Simulation summary

Within rev-vdW-DF2//r2SCAN+rVV10, the reaction Ge* + SiCl4(g) → [1 Si in Ge's place]* + GeCl4(g) at a top Ge atom (originally bonded to 5 O) on bare rutile GeO2(110) (1.43 nm² cell) (remark: not checked against measurements; sensitive to the slab's thickness) is found to have a reaction energy of the conversion of -1.29 eV.